Simulation summary

* TiGaH6 (space group R-3m): PBEsol+DMFT highest long-lived on-site d-electron moment in the paramagnetic (PM) phase 0.118 μB, largest instantaneous d-shell magnetic moment 1.589 μB, quasiparticle mass renormalization 1.162
* Ca2CoPO6 (space group Fm-3m): MS-B86bl E_form -2.0 eV atom⁻¹